DFT results

Ta at the Σ3 (112)[1-10] symmetric tilt grain boundary in fcc Rh (most stable site, one solute atom per 0.71 nm²) was studied in r2SCAN, where its nearest Rh neighbor distance of the Ta solute equals 2.66 angstrom, its q$_{Bader}$ of the Ta solute equals 1.62 e and its Voronoi polyhedral volume of the Ta solute atom equals 13.8 Å3.